Calculated properties

hydroxylated monoclinic ZrO2(-111) surface (4.5 bridging OH/nm²), surface Zr atom (bonded to 6 O, and to C of the adsorbate; 1.6 Å below the adsorbate-free surface's top heavy atom) beside intact adsorbed pyrrole, 0.75 nm⁻² coverage by r2SCAN ΔSCF on r2SCAN+rVV10 geometries (remark: its lab check passed, but had no case like this; its calibration, in a metal, may not carry over; less sure for a transition metal in a compound) => Zr 3d5/2 core ionization energy (relative to the vacuum level of the surface with no adsorbate, calibrated using one experimental peak) 185.87 eV